Computed values

[DFT (r2SCAN)] LiSr6Y2O9 in P-31m: net spin moment = 0.00 μ_B/atom
[r2SCAN+rVV10] Li2PbSiTe4 in I-42m, (110) surface (remark: may be polar): surface energy per unit area = 0.59 J/m^2